Ru3OsAl8 in Immm, #71 / DFT-PBEsol / mean bond length at the Ru site for 14-fold coordination: 2.781 Å